the reaction CH3C(C)C(C)CH* → CH3CC* + CHCC* on Ru(10-11) by r2SCAN+rVV10//rev-vdW-DF2 (remark: the same calculation in rev-vdW-DF2 missed its lab check) => E_TS − E_IS, with the adsorbed reactant as initial state 0.83 eV
surface reaction COH_ads → OH_ads + C_ads over Mo(111) by optB88-vdW//rev-vdW-DF2 (remark: the same calculation in rev-vdW-DF2 missed its lab check) => E_TS − E_IS, with the adsorbed reactant as initial state 0.30 eV